Calculations on monoclinic Ga$_{3}$Al$_{5}$As$_{8}$ [Cm, #8] with HSEsol yield a calculated widest gap in the density of states around E$_{F}$ of 1.810 eV and a calculated highest occupied to lowest unoccupied eigenvalue gap of 1.810 eV.

With r2SCAN, we obtain for orthorhombic ScNbAs [Fmmm, #69] a unit-cell parameter a of 5.501 Å, a cell parameter along the b axis of 5.502 Å, a lattice parameter c of 14.62 Å, a mass per unit volume of 6.389 g/cc, a mean nearest-neighbour distance of 2.762 Å and an As–neighbour distance averaged over the 9 closest atoms of 2.794 Å.

With HSE06, we obtain for substitutional Hg on the Ag site (Hg$_\text{Ag}$) (site 1 of 2) in tetragonal Ag$_{3}$BiSe$_{4}$ [I$\bar{4}$2m, #121] (1 in every 12 substituted) an energy of substitution of -0.32 eV.

Calculations on a (100) thin film of MgLa$_{2}$P$_{2}$ (about 12 Å thick, orientation given in the ordered crystal's axes, with scandium in place of the outermost lanthanum) with optPBE-vdW yield a WF of 3.56 eV.

With LAK, we obtain for orthorhombic Mg$_{6}$SiGe$_{3}$ [Amm2, #38] (remark: doubtful: it includes the strain energy of another functional's geometry) a formation enthalpy of -0.01 eV/atom.

Calculations on the (110) monoclinic Zn$_{2}$ZrF$_{8}$ surface [C2/m, #12] (11.2 Å thick layer) with r2SCAN yield a calculated E$_{g}$^dir of 5.242 eV.

With PBEsol, we obtain for substitutional Ga on the B site (Ga$_\text{B}$) in tetragonal Ta$_{2}$FeB$_{2}$ [P4/mbm, #127] (1 in every 12 substituted) a DOS within ~0.4 eV of E$_{F}$ of 0.481 states/eV per atom, a spin polarization around the Fermi energy of 31.36 %, a cell spin magnetic moment of 9.412 μ_B and a largest local spin magnetic moment μ$_{spin}$ of 1.615 μ_B.

Calculations on monoclinic NaYO$_{2}$ [C2/c, #15] with PBEsol yield a unit-cell parameter a of 6.597 Å, a cell parameter along the b axis of 13.13 Å and a lattice parameter c of 5.908 Å.

With PBEsol, we obtain for the (010) surface of B4NP2As [Cm] (6.1 Å film) an electron affinity χ of 4.56 eV.

With HSE12, we obtain for the (010) orthorhombic Al$_{5}$PAsSb$_{3}$ surface [Imm2, #44] (4.2 Å thick layer) a calculated E$_{gap}$ of 1.99 eV.

With HISS, we obtain for the (10$\bar{1}$0) hexagonal CrPdP surface [P$\bar{6}$2m, #189] (21.9 Å thick layer) a WF of 4.43 eV.

Calculations on the (100) tetragonal Cs$_{2}$MnF$_{2}$Cl$_{4}$ surface [I4/mmm, #139] (13.8 Å thick layer) with r²SCAN+rVV10 yield a magnetic moment of 0.33 μ_B/atom.

Calculations on the (010) orthorhombic TiMn$_{2}$Pt$_{3}$ surface [Cmmm, #65] (5.9 Å thick layer) with r2SCAN (remark: not the ground state; doubtful) yield a calculated E$_{gap}$ of 0.00 eV.

With WC, we obtain for substitutional Bi on the Fe site (Bi$_\text{Fe}$) in cubic Ba$_{2}$FeWO$_{6}$ [Fm$\bar{3}$m, #225] (1 in every 4 substituted) (remark: doubtful: it includes the strain energy of another functional's geometry) an energy of substitution of 3.48 eV.

Calculations on Hf2ZrNbN4 [I-4m2] with r²SCAN+SOC yield a DOS within ~0.4 eV of E$_{F}$ of 0.367 states/eV per atom.

Calculations on Ga substituting for Ge (5-fold site) in CaZn4Ge3 [P4/mmm] (1 in 12) with PET-OMAD-S (machine-learned potential) yield an energy of substitution of -0.14 eV.

Calculations on a two-dimensional (2D) nanosheet of trigonal MnS$_{2}$O$_{6}$F$_{2}$ [P$\bar{3}$, #147] (3-layer-thick film) with rVV10 yield an ionization potential (IP) of 6.39 eV.

Calculations on substitutional Zn on the Pt site (Zn$_\text{Pt}$) in tetragonal Pt$_{2}$Si [I4/mmm, #139] (6.25% Zn doping) with HSE06 yield a DOS within ~0.4 eV of E$_{F}$ of 0.249 states/eV per atom.

With PBEsol+D3(BJ), we obtain for the (010) monoclinic MgBe$_{2}$Te$_{3}$ surface [Cc, #9] (18.9 Å thick layer) an electron affinity χ of 3.37 eV.

Calculations on a two-dimensional (2D) nanosheet of In$_{3}$GaSe$_{3}$S with LDA (remark: doubtful) yield an ionization potential (IP) of 5.94 eV.

With vdW-DF-cx, we obtain for cubic Laves phase LaIr$_{2}$ a formation enthalpy of -0.72 eV/atom.

Calculations on a neutral vacancy on the Ti sublattice (V$_\text{Ti}$) in hexagonal MgTi$_{2}$C [P6$_{3}$/mmc, #194] (32-atom cell, chemical potentials of the pure elements) with LDA (remark: doubtful: it includes the strain energy of another functional's geometry) yield an E$_{form}$ of 4.37 eV.

With r2SCAN, we obtain for the (110) surface of TiNbPdZn [P4mm] (7.9 Å film) a WF of 4.14 eV.

With rVV10, we obtain for a two-dimensional (2D) nanosheet of orthorhombic ZrSnS$_{2}$Se$_{2}$ [Pmn2$_{1}$, #31] (number of layers: 1) (remark: doubtful: the gap is so narrow that the bands may be inverted) a hole effective mass (harmonic mean over directions) of 0.392 m_e.